Simulation summary

Within DFT-HSE06, Mg on Zn's site next to a vacancy of Zn in InGaZnO4 (space group P2/m) (Ga and Zn ordered in rows, charge -1, spin 1/2, about C1 symmetry, nucleus: O with 2 Ga at 1.87 to 2.15 Å and 2 Zn at 2.00 to 2.03 Å, 2.53 Å from the atom with the most spin) (remark: this charge is never the stable one) is found to have a net p-electron spin within the atom's projector augmented-wave sphere of 0.066 electrons. the reaction Ru(CH2CHCH2)2(cod)(g) + 14 NH3(g) → Ru(s) + 14 HCN(g) + 25 H2(g) (cod: 1,5-cyclooctadiene) was studied in r²SCAN+rVV10//rev-vdW-DF2 (remark: this method missed its lab check, putting depositions too far uphill), where its ΔE_rxn (electronic) equals 33.96 eV, its ΔrG at 200 °C, pi = 1 bar for every gas equals 12.54 eV, its ΔrG at 300 °C, pi = 1 bar for every gas equals 9.27 eV and its ΔrG at 400 °C, pi = 1 bar for every gas equals 5.94 eV. Within ωB97M(2)//PBE0-D3(BJ), the gas-phase reaction AlEt3 → AlHEt2 + C2H4 (remark: the same calculation in ωB97M-V missed its lab check) is found to have a HTS − H_reactants at 298 K, single step of 128.3 kJ/mol. Within r²SCAN+rVV10, the reaction AsH2C(CH3)3(g) → AsHC(CH3)3* + H* (dissociative adsorption) at two top atoms that surface each other across a trough (bare Si and bare Si) on Si(110) surface with all other surface sites capped by H (A = 1.25 nm² per surface cell) (remark: not checked against measurements) is found to have a reaction energy ΔE, separated reactants → product of -2.64 eV. Within rev-vdW-DF2//r²SCAN+rVV10, the reaction C8H11O3Si* + H* → C8H12O3Si at a full inhibitor layer of trimethoxy(phenyl)silane (bound by SiPh(OMe)3 + H* → SiC8H11O2* + CH4O; 2.1 per nm²) on amorphous SiO2 with 4.1 OH/nm² (A = 1.45 nm² per cell) (remark: r2SCAN+rVV10 missed its lab check on layers' densities and losses; one patch of a glass that a learned potential made; the reference surface relaxed to a lower form; the slab has a lower form) is found to have an energy barrier to reaction of 1.59 eV, a reaction energy to the adsorbed products of 1.59 eV, a reaction energy to the separated products of 2.61 eV and a byproduct desorption energy, E_des of 1.03 eV. An O atom (bonded to 3 In and 1 Zn; to 2 In and 1 Zn without the defect; 3.15 Å from the defect) at interstitial H (charge -1; as H on metal; nearest metals In at 1.7 Å, In at 2.1 Å, Zn at 2.5 Å, In at 3.2 Å and In at 3.4 Å) in a-InGaZnO (In:Ga:Zn = 2:1:1) was studied in HSE06 on r²SCAN geometries (remark: such values missed their lab check; a learned potential made the glass; usually not the lowest form at this charge; includes a lasting rearrangement of the glass), where its C_Q (e²qQ/h) of ¹⁷O equals 3.68 MHz. Ti4P3 (space group I-43d) (r2SCAN structure) was studied in PBEsol + Boltzmann transport with a constant mean free path (remark: not checked against measurements), where its orbital contribution to the transverse MR ratio (3-axis avg., B·λ = 100 T·nm) equals 1.8 %, its orbital contribution to the transverse MR ratio (3-axis avg., B·λ = 1000 T·nm) equals 38 %, its orbital magnetoresistance with field parallel to current (average of three axes, B times mean free path = 100 T nm) equals 1.1 % and its orbital magnetoresistance with field parallel to current (average of three axes, B times mean free path = 1000 T nm) equals 23 %. The reaction P=O + H2O → P(OH)-OH of one molecule with one P=O bond in BPSG with an atomic ratio B:P:Si = 3:2:14 (modeled as Si28B6P4O75) (attack on P with 4 O ligands, at one double bond of length 1.46 Å selected for a low TS, its O attached to 1 P) was studied in transition-state theory on r²SCAN+rVV10 (remark: not checked against measurements; the glass is a bond-switching model; other bonds change too; a higher saddle may lie on the way; no tunnelling or back reaction), where its log10 of the frequency factor in s⁻¹ at 25 °C, zero-point term included equals 13.9, its log10 of the rate constant in s⁻¹ from the pre-reaction complex at 400 °C equals 8.8, its reaction rate per bond at 400 °C in equilibrium with a gas reservoir at 1 bar (log10 of the value in s⁻¹) equals 1.8, its log10 of the frequency factor in s⁻¹ at 400 °C, zero-point term included equals 12.9, its log10 of the rate constant in s⁻¹ from the pre-reaction complex at 900 °C equals 10.3 and its reaction rate per bond at 900 °C in equilibrium with a gas reservoir at 1 bar (log10 of the value in s⁻¹) equals 3.0. Within optB88-vdW//r²SCAN+rVV10, tricarbonyl(trimethylenemethane)ruthenium adsorbed on a full inhibitor layer of butylphosphonic acid (bound by BuPO3H2 + OH* → PC4H10O3* + H2O; 4.5 per nm²) on hydroxylated monoclinic ZrO2(-111), with 4.5 bridging OH per nm² (1.33 nm² cell) (remark: not checked against measurements; the reference layer relaxed to a lower form) is found to have an E_ads of the molecule (negative = bound) of -0.79 eV. In-Ta co-doped m-HfO2 (P21/c), 6.25 cat% In and 6.25 cat% Ta (σ = 0, single SQS configuration, Hf28In2Ta2O64) was studied in r²SCAN+rVV10 (remark: not checked against measurements), where its pseudocubic lattice parameter, shortest axis equals 5.088 Å, its intermediate pseudo-cubic cell parameter equals 5.180 Å and its pseudocubic long-axis length equals 5.258 Å. An O atom (bonded to 3 In and 1 Zn; 3.52 Å from the defect) at an O vacancy (charge +2; the missing O was bonded to 1 In and 3 Zn; nearest metals Zn at 2.1 Å, In at 2.2 Å, Zn at 2.3 Å, Zn at 2.4 Å and In at 3.4 Å) in amorphous oxide of In and Zn in the atomic ratio 1:3 was studied in DFT-r2SCAN (remark: not checked against measurements; a learned potential made the glass; includes a lasting rearrangement of the glass; without the cell's charged background, about 0.2 eV higher per unit of positive charge; with the core hole its sign may differ), where its O 1s BE shift (initial state only) vs. mean O BE of the defect-free film equals 0.48 eV and its defect-induced initial-state shift in the O 1s binding energy of the same atom equals -0.22 eV. the Li + Kr system (two neutral atoms in free space) (lowest-energy state found, with respect to the isolated atoms) was studied in scalar-relativistic MP2 (remark: not checked against measurements), where its E_int at R = 0.35 Å equals 677.6 eV, its E_int at R = 0.4 Å equals 501.1 eV, its E_int at R = 0.45 Å equals 373.7 eV, its E_int at R = 0.5 Å equals 280.8 eV, its E_int at R = 0.6 Å equals 165.3 eV and its E_int at R = 0.7 Å equals 104.1 eV.